First-principles data

| Compound | Space group | Theory | Result |
|---|---|---|---|
| Ba₃PdPt | No. 12 | DFT (r2SCAN) | smallest palladium–palladium separation d_min 2.80 Å; shortest Ba–Pt bond length 3.11 Å |
| RbTl₂ZnCl₅ | No. 140 | r2SCAN+rVV10 | ab-plane hole mass 0.74 m_e; mh* (∥ c) 15 m_e |